With LAK on r²SCAN geometries, we obtain for an In atom (bonded to 5 O; 2.84 Å from the defect) at interstitial H (charge +1; as a hydroxyl; nearest metals Ga at 2.4 Å, Ga at 2.6 Å, In at 2.7 Å, In at 2.8 Å and Ga at 2.9 Å) in amorphous InGaZnO4 generated with a cooling rate of 270 K/ps (remark: such values missed their lab check, which had only other elements; a learned potential made the glass) a C_Q(¹¹⁵In) of 262 MHz.